According to r2SCAN-L, Hf4Ru8SnGe3 [Pm-3m] has a formation energy of -0.62 eV/atom.
At the DFT-r2SCAN level, monoclinic Cu3Si2GeP6 [#5] shows a formation energy of -0.17 eV/atom.